Computed values

PBEsol on HSE06 geometries run on a-SiO2/a-InGaZnO4 stack (model 2), O vacancy with added 2 H (charge +4; 0.2 Å into the amorphous SiO2 from the interface; nearest its centre are H at 0.9 Å, O at 1.7 Å and O at 1.8 Å) in a stack (remark: atoms' shifts narrowly missed their lab check; one small model of the interface; atoms move off their sites; the passivant doesn't stay bonded at the defect) finished: defect-induced In 3d BE shift in the initial-state approximation (one atom, 3.9 Å from the defect center) = 0.97 eV, defect-induced O 1s BE shift in the initial-state approximation (one atom, 4.3 Å from the defect center) = 0.84 eV, defect-induced Zn 2p BE shift in the initial-state approximation (one atom, 4.4 Å from the defect center) = 1.02 eV, defect-induced O 1s BE shift in the initial-state approximation (one atom, 4.8 Å from the defect center) = 2.11 eV, defect-induced In 3d BE shift in the initial-state approximation (one atom, 4.8 Å from the defect center) = 1.16 eV, defect-induced O 1s BE shift in the initial-state approximation (one atom, 4.9 Å from the defect center) = 2.14 eV